DFT results

Within DFT-r2SCAN, MgNiCuIn (space group F-43m) is found to have a states at the Fermi level per eV per atom of its element (Ni 3d) of 0.56, a states at the Fermi level per eV per atom of its element (Cu 3d) of 0.076, a states at the Fermi level per eV per atom of its element (In 5s) of 0.067 and a states at the Fermi level per eV per atom of its element (In 5p) of 0.46.

Within DFT-r2SCAN, Y6Pt2In (space group Immm) is found to have a states at the Fermi level per eV per atom of its element (Y 4d) of 0.83, a states at the Fermi level per eV per atom of its element (Pt 5d) of 0.099, a states at the Fermi level per eV per atom of its element (In 5s) of 0.024 and a states at the Fermi level per eV per atom of its element (In 5p) of 0.25.

NiCu2Zn (space group I-4m2) was studied in DFT-r2SCAN, where its states at the Fermi level per eV per atom of its element (Ni 3d) equals 0.45, its states at the Fermi level per eV per atom of its element (Cu 3d) equals 0.082 and its states at the Fermi level per eV per atom of its element (Zn 3d) equals 0.009.

CsHg2 (space group Imma) was studied in DFT-r2SCAN, where its states at the Fermi level per eV per atom of its element (Hg 5d) equals 0.003.

Within DFT-r2SCAN, CrPt12Sn3 (space group P4/mmm) is found to have a states at the Fermi level per eV per atom of its element (Cr 3d) of 2.80, a states at the Fermi level per eV per atom of its element (Pt 5d) of 0.69, a states at the Fermi level per eV per atom of its element (Sn 5s) of 0.047 and a states at the Fermi level per eV per atom of its element (Sn 5p) of 0.12.

Ti2W (space group I4/mmm) was studied in DFT-r2SCAN, where its states at the Fermi level per eV per atom of its element (Ti 3d) equals 1.00 and its states at the Fermi level per eV per atom of its element (W 5d) equals 0.83.

Within DFT-r2SCAN, LaRhGe3 (space group I4mm) is found to have a states at the Fermi level per eV per atom of its element (La 5d) of 0.25, a states at the Fermi level per eV per atom of its element (La 4f) of 0.099, a states at the Fermi level per eV per atom of its element (Rh 4d) of 0.33, a states at the Fermi level per eV per atom of its element (Ge 4s) of 0.044 and a states at the Fermi level per eV per atom of its element (Ge 4p) of 0.22.

Ti2Ir3In2 (space group R-3m) was studied in DFT-r2SCAN, where its states at the Fermi level per eV per atom of its element (Ti 3d) equals 0.44, its states at the Fermi level per eV per atom of its element (Ir 5d) equals 0.22, its states at the Fermi level per eV per atom of its element (In 5s) equals 0.045 and its states at the Fermi level per eV per atom of its element (In 5p) equals 0.21.